Simulation summary

According to r2SCAN+rVV10, KLi₂P in Pmmn has a computed band-gap energy of 1.5 eV.
At the DD-r2SCANH with spin-orbit coupling level, Zn(N₃)₂ in P2₁/c shows a computed band-gap energy of 6.6 eV.